Calculated properties

Task: estimate the PET-OMAD-S (machine-learned potential) result for the (010) surface of Sc6IrAg5 (Cmmm) (14.3 Å film).
Answer: surface energy γ 1.14 J/m²

Q: What does HSE12s give for the (001) surface plane of In4Bi (C2/m, monoclinic) (11.0-Å-thick slab) (remark: doubtful: it includes the strain energy of another functional's geometry)?
A: The surface energy γ is 0.39 J/m².

Task: estimate the HISS result for the (10-10) surface of Mg3Y3Zn2Al (P-62m) (19.7 Å film) (remark: doubtful: it includes the strain energy of another functional's geometry).
Answer: surface energy γ 1.35 J/m²

Task: estimate the GGA-PBEsol result for the (100) surface plane of SrBe2PAs (I4mm, tetragonal) (5.6-Å-thick slab) (remark: doubtful: the cells may differ in a second way, such as a distortion that only some of them made, so their differences needn't come from the stated change).
Answer: surface energy γ 1.12 J/m²

Task: estimate the MACE-MPA-0 (machine-learned potential) result for the (11-20) surface plane of CrTi2MoN4 (P3m1, trigonal) (7.0-Å-thick slab).
Answer: surface energy γ 2.00 J/m²

Q: What does vdW-DF-C09 give for the (001) surface plane of BaCuSn2 (Cmcm, orthorhombic) (9.2-Å-thick slab)?
A: The surface energy γ is 0.94 J/m².

Q: What does vdW-DF-cx give for the (110) surface plane of ScNiSn (F-43m, cubic) (4.3-Å-thick slab) (remark: doubtful: it includes the strain energy of another functional's geometry)?
A: The surface energy γ is 1.54 J/m².

Task: estimate the r²SCAN result for the (110) surface plane of Ag3Cu2 (I4/mmm, tetragonal) (4.0-Å-thick slab).
Answer: surface energy γ 1.20 J/m²

Task: estimate the AM05 result for the (0001) surface plane of Fe (R-3m, rhombohedral) (7.7-Å-thick slab) (remark: doubtful: it includes the strain energy of another functional's geometry).
Answer: surface energy γ 3.31 J/m²
In experiments on Fe (phase not stated), the mean surface energy is 1.95 J/m² (crystal-vapor).

Q: What does HISS give for the (10-11) surface of CoCu (R-3m) (8.5 Å film) (remark: doubtful: it includes the strain energy of another functional's geometry)?
A: The surface energy γ is 1.39 J/m².

Q: What does GGA-PBEsol give for the (11-20) surface plane of PtBi2Se (R-3m, rhombohedral) (7.9-Å-thick slab)?
A: The surface energy γ is 0.64 J/m².

Task: estimate the GGA-PBEsol result for the (11-20) surface plane of GaAl3N2P2 (P3m1, trigonal) (7.0-Å-thick slab).
Answer: surface energy γ 0.57 J/m²

Q: What does N12-SX give for the (11-20) surface of CdAl4As4Se (R3m) (6.1 Å film) (remark: doubtful: it includes the strain energy of another functional's geometry)?
A: The surface energy γ is 0.71 J/m².

Q: What does r²SCAN give for the (11-20) surface plane of HfZr2N (R-3m, rhombohedral) (8.0-Å-thick slab)?
A: The surface energy γ is 2.06 J/m².

Task: estimate the DFT-LDA result for the (100) surface plane of Y8Ti (I4/mmm, tetragonal) (10.4-Å-thick slab) (remark: doubtful: it includes the strain energy of another functional's geometry).
Answer: surface energy γ 1.25 J/m²

Q: What does r2SCAN+SOC give for the (110) surface plane of Cd2SSe (I41/amd, tetragonal) (3.9-Å-thick slab) (remark: doubtful: it includes the strain energy of another functional's geometry)?
A: The surface energy γ is 0.46 J/m².